DFT results

Compound & Case & Theory & Remark & Result \\
\hline
a-Al$_2$O$_3$ on a-InGaZnO$_4$ & model's only O atom bonded to two Al in the amorphous Al2O3 in a stack & PBEsol on HSE06 geometries & atoms' shifts narrowly missed their lab check; one small model of the interface & O 1s ΔBE (initial state) vs. the a-Al$_2$O$_3$ interior average -0.81 eV \\
a-InGaO (In:Ga = 3:1) & O atom (bonded to 3 In and 1 Ga; 2.86 Å from the defect) at an O vacancy (charge 0; the missing O was bonded to 4 In; nearest metals In at 1.7 Å, In at 2.3 Å, In at 2.6 Å, In at 2.7 Å and Ga at 2.9 Å) & r²SCAN & not checked against measurements; a learned potential made the glass; it may ionize in a larger cell; with the core hole its sign may differ & initial-state O 1s core-level binding energy shift relative to the O average in the defect-free film 0.14 eV; initial-state chemical shift of the O 1s XPS binding energy from the same atom's defect-free value -0.24 eV \\
a-InGaO (In:Ga = 1:5) & O atom (bonded to 2 In and 2 Ga; 4.00 Å from the defect) at an O vacancy with two H 4.2 and 7.2 Å away (charge +2; as one H on metal and a hydroxyl; the missing O was bonded to 3 Ga; the metals nearest to the vacant site are Ga at 1.9 Å, Ga at 2.2 Å, Ga at 2.3 Å, Ga at 3.0 Å and Ga at 3.0 Å) & r²SCAN & not checked against measurements; a learned potential made the glass; without the cell's charged background, about 0.2 eV higher per unit of positive charge; with the core hole its sign may differ & initial-state O 1s core-level binding energy shift relative to the O average in the defect-free film 0.20 eV; initial-state chemical shift of the O 1s XPS binding energy from the same atom's defect-free value -0.01 eV \\
amorphous InGaZnO_x (In/Ga/Zn molar ratio 1/4/1) & O atom (bonded to 1 In, 1 Ga and 1 Zn; 3.89 Å from the defect) at an O vacancy holding one H (charge -1; as H on metal; the missing O was bonded to 1 In, 1 Ga and 2 Zn; nearest metals Zn at 1.9 Å, Zn at 2.0 Å, Ga at 2.2 Å, In at 2.2 Å and Ga at 3.4 Å) & r²SCAN & not checked against measurements; a learned potential made the glass; metals trap two of the electrons, and in HSE06 such forms are almost never as stable as charge +1; includes a lasting rearrangement of the glass; without the cell's charged background, about 0.2 eV higher per unit of positive charge; with the core hole its sign may differ & initial-state O 1s core-level binding energy shift relative to the O average in the defect-free film -0.57 eV; initial-state chemical shift of the O 1s XPS binding energy from the same atom's defect-free value -0.19 eV \\
a-GaZnO (Ga:Zn = 5:1) & O atom (bonded to 2 Ga and 1 Zn; 2.58 Å from the defect) at an O vacancy holding one H (charge +1; as H on metal; the missing O was bonded to 3 Ga; nearest metals Ga at 1.6 Å, Ga at 1.9 Å, Ga at 2.3 Å, Ga at 3.2 Å and Ga at 3.6 Å) & r²SCAN & not checked against measurements; a learned potential made the glass; includes a lasting rearrangement of the glass; without the cell's charged background, about 0.2 eV higher per unit of positive charge; with the core hole its sign may differ & initial-state O 1s core-level binding energy shift relative to the O average in the defect-free film -0.58 eV; initial-state chemical shift of the O 1s XPS binding energy from the same atom's defect-free value -0.34 eV \\
amorphous Ga-Zn oxide (Ga:Zn = 1:2) & O atom (bonded to 1 Ga and 2 Zn; 3.51 Å from the defect) at an O vacancy holding two H (charge +2; as one H on metal and a hydroxyl; the missing O was bonded to 1 Ga and 3 Zn; nearest metals Zn at 1.7 Å, Zn at 2.0 Å, Zn at 2.9 Å, Ga at 3.0 Å and Zn at 3.1 Å) & r²SCAN & not checked against measurements; a learned potential made the glass; includes a lasting rearrangement of the glass; without the cell's charged background, about 0.2 eV higher per unit of positive charge; with the core hole its sign may differ & initial-state O 1s core-level binding energy shift relative to the O average in the defect-free film -0.61 eV; initial-state chemical shift of the O 1s XPS binding energy from the same atom's defect-free value 0.16 eV \\
melt-quenched amorphous InGaZnO$_4$ (quench rate 270 K/ps) & O atom (bonded to 2 Ga and 1 Zn; 3.34 Å from the defect) at interstitial H (charge +1; as a hydroxyl; nearest metals Zn at 2.3 Å, Zn at 2.5 Å, Ga at 2.7 Å, Ga at 3.0 Å and In at 3.0 Å) & r²SCAN & not checked against measurements; a learned potential made the glass; without the cell's charged background, about 0.2 eV higher per unit of positive charge; with the core hole its sign may differ & initial-state O 1s core-level binding energy shift relative to the O average in the defect-free film 0.21 eV; initial-state chemical shift of the O 1s XPS binding energy from the same atom's defect-free value -0.03 eV \\
a-InZnO (In:Zn = 1:1) & O atom (bonded to 3 In and 1 Zn; 3.59 Å from the defect) at an O vacancy (charge +2; the missing O was bonded to 2 In and 2 Zn; nearest metals In at 2.4 Å, In at 2.7 Å, Zn at 2.7 Å, Zn at 2.7 Å and Zn at 2.7 Å) & r²SCAN & not checked against measurements; a learned potential made the glass; without the cell's charged background, about 0.2 eV higher per unit of positive charge; with the core hole its sign may differ & initial-state O 1s core-level binding energy shift relative to the O average in the defect-free film 0.49 eV; initial-state chemical shift of the O 1s XPS binding energy from the same atom's defect-free value 0.24 eV \\
amorphous InGaZnO_x (In/Ga/Zn molar ratio 2/1/1) & O atom (bonded to 1 In, 1 Ga and 2 Zn; 2.97 Å from the defect) at an O vacancy holding one H (charge -1; as H on metal; the missing O was bonded to 1 In, 1 Ga and 1 Zn; nearest metals Zn at 1.5 Å, Ga at 1.8 Å, In at 2.0 Å, Ga at 2.7 Å and Zn at 3.5 Å) & r²SCAN & not checked against measurements; a learned potential made the glass; the structure isn't a minimum in HSE06; it may ionize in a larger cell; metals trap two of the electrons, and in HSE06 such forms are almost never as stable as charge +1; without the cell's charged background, about 0.2 eV higher per unit of positive charge; with the core hole its sign may differ & initial-state O 1s core-level binding energy shift relative to the O average in the defect-free film 0.28 eV; initial-state chemical shift of the O 1s XPS binding energy from the same atom's defect-free value -0.02 eV \\
amorphous InGaZnO_x (In/Ga/Zn molar ratio 3/1/1) & O atom (bonded to 1 In, 2 Ga and 1 Zn; 2.67 Å from the defect) at an O vacancy with one H 2.9 Å away (charge -1; as H on metal; the missing O was bonded to 2 In, 1 Ga and 1 Zn; the metals nearest to the vacant site are Ga at 1.4 Å, In at 2.0 Å, In at 2.2 Å, Zn at 2.4 Å and Ga at 3.2 Å) & r²SCAN & not checked against measurements; a learned potential made the glass; the structure isn't a minimum in HSE06; it may ionize in a larger cell; metals trap two of the electrons, and in HSE06 such forms are almost never as stable as charge +1; without the cell's charged background, about 0.2 eV higher per unit of positive charge; with the core hole its sign may differ & initial-state O 1s core-level binding energy shift relative to the O average in the defect-free film 0.00 eV; initial-state chemical shift of the O 1s XPS binding energy from the same atom's defect-free value -0.21 eV \\
a-InGaO (In:Ga = 2:1) & O atom (bonded to 1 In and 3 Ga; to 3 Ga without the defect; 3.87 Å from the defect) at an O vacancy holding two H (charge 0; as two H on metals; the missing O was bonded to 2 In and 2 Ga; nearest metals In at 1.9 Å, Ga at 2.1 Å, In at 2.1 Å, Ga at 2.9 Å and Ga at 3.4 Å) & r²SCAN & not checked against measurements; a learned potential made the glass; includes a lasting rearrangement of the glass; with the core hole its sign may differ & initial-state O 1s core-level binding energy shift relative to the O average in the defect-free film 0.87 eV; initial-state chemical shift of the O 1s XPS binding energy from the same atom's defect-free value 0.20 eV \\
amorphous InGaZnO_x (In/Ga/Zn molar ratio 4/1/1) & O atom (of a hydroxyl; neighbours In at 2.09 Å (which has 6 O), In at 2.19 Å (5 O); H at 0.976 Å; 0.98 Å from the defect) at interstitial H (charge +1; as a hydroxyl; nearest metals Zn at 2.5 Å, In at 2.6 Å, In at 2.6 Å, In at 3.3 Å and Zn at 3.4 Å) & r²SCAN & not checked against measurements; a learned potential made the glass; without the cell's charged background, about 0.2 eV higher per unit of positive charge; with the core hole its sign may differ & initial-state O 1s core-level binding energy shift relative to the O average in the defect-free film -0.04 eV; initial-state chemical shift of the O 1s XPS binding energy from the same atom's defect-free value 0.78 eV \\